## amorphous In-Ga-O with In:Ga = 3:1, O atom (bonded to 3 In and 1 Ga at 1.86 to 2.55 Å), no defects, quench #3
LAK on r2SCAN geometries results
remark: such values missed their lab check; a learned potential made the glass
¹⁷O C_Q: -2.67 MHz

## [Ga(H2O)6]³⁺ + CH2N5⁻ ⇌ [Ga(CH3N5)(OH)(H2O)4]²⁺ + H2O in water, ligand, in any protonation state: 5-aminotetrazolate
PBE0-D3(BJ)/SMD//B3LYP-D4 with 12 explicit outer waters results
remark: the same calculation in ωB97M-V/SMD missed its lab check; the method's mean absolute error on like measurements is 2.2 log units
common logarithm of the equilibrium binding constant at 25 °C: 4.9

## CuAu-I AlGaAs2, Hf-for-Al substitution, ordered phase of the alloy
r2SCAN with HSE06 band edges results
remark: such peaks were too low in GaN; this method missed its lab check on levels
luminescence band maximum for radiative capture of a hole by the defect with charge 0: 1.36 eV

## gaseous WI6, name: tungsten hexaiodide
ωB97M-V//ωB97X-D3(BJ) results
proportion of W 5d character in the extra electron's orbital in the optimised anion structure: 62 %
proportion of I 5p character in the extra electron's orbital in the optimised anion structure: 37 %
root-mean-square radius of the excess electron's orbital at the optimized anion geometry: 2.1 Å